DFT results

the reactant complex of the gas-phase oxidative addition MoCp2 + N2H4 → Mo(NH2)2Cp2, triplet
functional: PW6B95-D3(BJ)//ωB97X-D3(BJ)
remark: not checked against measurements
enthalpy minus the summed enthalpies of the isolated reactants, all at 298 K: -16.6 kJ mol⁻¹

the product complex of the gas-phase protolysis Sc(Me-amd)Cp2 + HCl → ScCp2Cl + HMe-amd, singlet; HMe-amd: N,N'-dimethylacetamidine, Me-amd: N,N'-dimethylacetamidinate
functional: PBE0-D3(BJ)//ωB97X-D3(BJ)
remark: not checked against measurements
enthalpy minus the summed enthalpies of the isolated reactants, all at 298 K: -138.5 kJ mol⁻¹

reactant complex of the gas-phase ligand exchange Ti(N(CH3)2)3Cp + Al(CH3)3 → Ti(N(CH3)2)2(CH3)Cp + Al(N(CH3)2)(CH3)2, total electron spin 0
functional: r²SCAN-D4//ωB97X-D3(BJ)
remark: not checked against measurements
enthalpy minus the summed enthalpies of the isolated reactants, all at 298 K: -82.3 kJ mol⁻¹

the reactant complex of the gas-phase ligand exchange TaBr5 + SiH2I2 → TaBr4I + SiH2BrI, singlet
functional: PW6B95-D3(BJ)//ωB97X-D3(BJ)
remark: not checked against measurements
enthalpy minus the summed enthalpies of the isolated reactants, all at 298 K: -29.1 kJ mol⁻¹

the product complex of the gas-phase protolysis IrF6 + CH3C(O)OH → Ir(CH3C(O)O)F5 + HF, quartet
functional: PBE0-D3(BJ)//ωB97X-D3(BJ)
remark: not checked against measurements; strong spin-orbit coupling is left out
enthalpy minus the summed enthalpies of the isolated reactants, all at 298 K: 4.4 kJ mol⁻¹

product complex of the gas-phase ligand exchange Ni(Me-amd)2 + SiH2Cl2 → Ni(Me-amd)Cl + SiH2ClN(C(CH3)(NCH3))(CH3), singlet; Me-amd: N,N'-dimethylacetamidinate
functional: r²SCAN-D4//ωB97X-D3(BJ)
remark: not checked against measurements; spin-contaminated
enthalpy minus the summed enthalpies of the isolated reactants, all at 298 K: -93.7 kJ mol⁻¹

reactant complex of the gas-phase protolysis Al(CH3CH(CH3)O)(CH3)2 + CH3C(O)OH → Al(CH3CH(CH3)O)(CH3C(O)O)(CH3) + CH4, total electron spin 0
functional: PBE0-D3(BJ)//ωB97X-D3(BJ)
remark: not checked against measurements
enthalpy minus the summed enthalpies of the isolated reactants, all at 298 K: -85.7 kJ mol⁻¹

reaction intermediate of WHCl5 + BH3 → WH2Cl4 + BH2Cl (ligand exchange, gas phase), singlet state, after bond formation but before bond cleavage
functional: PBE0-D3(BJ)//ωB97X-D3(BJ)
remark: not checked against measurements
enthalpy minus the summed enthalpies of the isolated reactants, all at 298 K: -141.0 kJ mol⁻¹